DFT results

crystal	symmetry	system	theory	remark	density of states within about 0.4 eV of the Fermi level [states/eV per atom]
hexagonal Ti$_6$BSb$_2$	P$\bar{6}$2m, No. 189	substitutional Hf on the Ti site (Hf$_\text{Ti}$) (14-fold site), 1 in every 18 substituted	MS1	-	0.590
Sr3TaGa2O9	P-3m1	Ge substituting for Ga, 1 in 4	DFT-HSE06	-	0.286
orthorhombic Ca$_2$Sc$_2$AlZn$_7$	Cmm2, No. 35	dopants on nearby sites	r2SCAN+rVV10	doubtful: the average over energy may be far from the value at the Fermi level itself, and can even change the other way	0.479
Ti2TaNbC4	Pmmm	neutral Ti vacancy, 32-atom cell	DFT-PBEsol	-	0.275